First-principles data

With r²SCAN, we obtain for YSn<sub>2</sub>Ge (No. 63) a modulus of elasticity in shear of 43 GPa and a Young's modulus of 107 GPa.

Calculations on orthorhombic perovskite YScO<sub>3</sub> with r²SCAN yield a modulus of elasticity in shear of 89 GPa and a Young's modulus of 230 GPa.

With r2SCAN+rVV10, we obtain for Ag<sub>8</sub>MnIn<sub>7</sub>Te<sub>12</sub>Se<sub>3</sub>I (No. 1) a modulus of elasticity in shear of 12 GPa and a Young's modulus of 34 GPa.

With r²SCAN, we obtain for Sc<sub>6</sub>Rh<sub>16</sub>Si<sub>7</sub> (No. 225) a modulus of elasticity in shear of 63 GPa and a Young's modulus of 170 GPa.

Calculations on Mo<sub>17</sub>FeSi<sub>36</sub> (No. 123) with r²SCAN yield a modulus of elasticity in shear of 188 GPa and a Young's modulus of 437 GPa.

With r²SCAN, we obtain for MgCdBe<sub>2</sub>Te<sub>4</sub> (No. 121) a modulus of elasticity in shear of 22 GPa and a Young's modulus of 58 GPa.

With r2SCAN+U, we obtain for La4FeGa3O12 (R-3c) a modulus of elasticity in shear of 87 GPa and a Young's modulus of 225 GPa.

Calculations on D019 YAl3 (P63/mmc) with r²SCAN yield a modulus of elasticity in shear of 44.9 GPa and a Young's modulus of 112 GPa.

Calculations on Ti<sub>4</sub>WC<sub>4</sub> (No. 87) with r²SCAN yield a modulus of elasticity in shear of 157 GPa and a Young's modulus of 386 GPa.

Calculations on CsY<sub>3</sub>F<sub>10</sub> (No. 225) with r2SCAN+rVV10 yield a modulus of elasticity in shear of 48 GPa and a Young's modulus of 124 GPa.

With r²SCAN, we obtain for Ba3CaMgSi2N6 (Fdd2) a modulus of elasticity in shear of 33 GPa and a Young's modulus of 87 GPa.

Calculations on SbO(AsO<sub>4</sub>) (No. 85) with r2SCAN+rVV10 yield a modulus of elasticity in shear of 89 GPa and a Young's modulus of 213 GPa.

Calculations on Zn<sub>3</sub>Be<sub>4</sub>O<sub>7</sub> (No. 4) with r²SCAN yield a modulus of elasticity in shear of 96 GPa and a Young's modulus of 246 GPa.

With r2SCAN+rVV10, we obtain for V2S5 (P-3m1) a modulus of elasticity in shear of 18 GPa and a Young's modulus of 44 GPa.

With r²SCAN, we obtain for BaAl<sub>2</sub>ZrO<sub>6</sub> (No. 15) a modulus of elasticity in shear of 66 GPa and a Young's modulus of 170 GPa.

Calculations on Pr<sub>6</sub>Pt<sub>4</sub>Sn<sub>3</sub> (No. 140) with r²SCAN yield a modulus of elasticity in shear of 26 GPa and a Young's modulus of 68 GPa.

With r²SCAN, we obtain for MgNb<sub>2</sub>O<sub>4</sub> (No. 58) a modulus of elasticity in shear of 123 GPa and a Young's modulus of 301 GPa.

With r2SCAN+D4, we obtain for GeSe (Pca21) a modulus of elasticity in shear of 11 GPa and a Young's modulus of 28 GPa.

Calculations on YTiSi (P4/nmm) with r²SCAN yield a modulus of elasticity in shear of 61 GPa and a Young's modulus of 149 GPa.

With r²SCAN, we obtain for MgSc<sub>4</sub>N<sub>4</sub> (No. 87) a modulus of elasticity in shear of 119 GPa and a Young's modulus of 285 GPa.

Calculations on VMo<sub>3</sub>C<sub>3</sub> (No. 221) with r²SCAN yield a modulus of elasticity in shear of 206 GPa and a Young's modulus of 510 GPa.

With LDA, we obtain for Zr5In12Sn3 (I4/m) a modulus of elasticity in shear of 56 GPa and a Young's modulus of 142 GPa.

With r²SCAN, we obtain for auricupride (Cu<sub>3</sub>Au) a modulus of elasticity in shear of 52 GPa and a Young's modulus of 140 GPa. Experiment gives Cu3Au (fcc, Fm-3m) a Young's modulus of 114.74 GPa (polycrystal).

Calculations on CaSb<sub>2</sub>Te<sub>4</sub> (No. 166) with r2SCAN+rVV10 yield a modulus of elasticity in shear of 20 GPa and a Young's modulus of 50 GPa.

Calculations on Cs<sub>2</sub>GeTeSe<sub>2</sub> (No. 12) with r2SCAN+rVV10 yield a modulus of elasticity in shear of 6 GPa and a Young's modulus of 16 GPa.

Calculations on Ba6Hf4O13 (P4/mmm) with r²SCAN yield a modulus of elasticity in shear of 69 GPa and a Young's modulus of 174 GPa.

With r²SCAN, we obtain for NaYBr<sub>4</sub> (No. 13) a modulus of elasticity in shear of 8 GPa and a Young's modulus of 22 GPa.

Calculations on CmZnPO (No. 166) with r²SCAN yield a modulus of elasticity in shear of 57 GPa and a Young's modulus of 145 GPa.

With r²SCAN, we obtain for Ni2PtGa3 (P-3m1) (no spin) a modulus of elasticity in shear of 25.6 GPa and a Young's modulus of 73.2 GPa.

With r²SCAN, we obtain for La<sub>9</sub>O<sub>9</sub>(O<sub>3</sub>)(O<sub>2</sub>)<sub>4</sub> (No. 8) a modulus of elasticity in shear of 39 GPa and a Young's modulus of 103 GPa.

Calculations on CoNi<sub>6</sub>Ge (No. 225) with r²SCAN yield a modulus of elasticity in shear of 93 GPa and a Young's modulus of 243 GPa.

With r²SCAN, we obtain for La<sub>3</sub>BiO<sub>6</sub> (No. 206) a modulus of elasticity in shear of 41 GPa and a Young's modulus of 110 GPa.